C5Si3 (Cm, no. 8), sheet, layer number N = 1 / rev-vdW-DF2 (remark: doubtful) / EA 4.32 eV
Ga3Al2As2Sb3 (Cm), (010) surface, 4.2 Å film / DFT (PBEsol) / EA 3.78 eV
PtS4Sn (P2/m, no. 10), sheet, 2 monolayers / DFT (r2SCAN) / EA 4.95 eV
Mo3Se5Te (Cm), sheet, 1 layer / r2SCAN+D3(BJ) (remark: doubtful) / EA 3.76 eV
MnZnBr4 (P2/m), sheet, 2 layers / rev-vdW-DF2 / EA 4.77 eV
β-N4Si3 (0001), 7.3 Å thick film / PBE0@PBE / EA 2.98 eV [measured: N4Si3 (amorphous): electron affinity 2.1 eV]
In2AlP2As (P3m1), (11-20) surface, 6.2 Å film / rev-vdW-DF2 / EA 4.81 eV
Sb2Se2Te (R3m, no. 160), sheet, 3 monolayers / PBE+D3(BJ) (remark: doubtful) / EA 4.22 eV
wurtzite GaP (10-10), 10.1 Å thick film / DFT (PBE) / EA 3.80 eV [measured: GaP (F-43m): electron affinity 3.61 eV]
InGaN2 (Cm), (010) surface, 8.5 Å film / DFT (PBE) / EA 4.75 eV
In4Te2SeS (Pm), sheet, 1 layer / vdW-DF (remark: doubtful) / EA 4.01 eV
Bi2GeS2Te2 (R3m, no. 160), sheet, layer number N = 1 / HSEsol (remark: doubtful) / EA 4.88 eV
GeSiO4 (Pmn21), (100) surface, 8.3 Å film / DFT (LDA) / EA 6.09 eV
zinc-blende AlP (F-43m), (110) surface, 5.8 Å film / hybrid DFT (HSE06) / EA 5.03 eV
N2OSi2, (110) film, t ≈ 9 Å, outermost N atoms replaced with As / DFT (PBEsol) / EA 4.64 eV
high-temperature clinoenstatite (MgO3Si), (001) facet, 4.9 Å thick film / r2SCAN+rVV10 / EA 2.00 eV
AlGa2P3 (100) (I-4m2, no. 119), 7.7 Å thick film / DFT (PBE) / EA 4.25 eV
niningerite (MgS), (001) facet, 13.1 Å thick film / DFT (PBE) / EA 2.81 eV
Bi2Sb2SeTe5, sheet / r2SCAN+rVV10 / EA 4.37 eV
As4In5P (11-20) (R3m, no. 160), 4.3 Å thick film / DFT (PBEsol) / EA 3.62 eV
AlAs3Ga2 (010) (Cm, no. 8), 18.1 Å thick film / PBE+D3(BJ) / EA 3.95 eV
InAl2N3 (P3m1), (11-20) surface, 6.5 Å film / DFT (PBE) / EA 4.11 eV
MgGeN2 (P3m1), (11-20) surface, 9.6 Å film / LAK / EA 3.71 eV
wurtzite ClLi (10-10), 13.6 Å thick film / DFT (r2SCAN) / EA 1.37 eV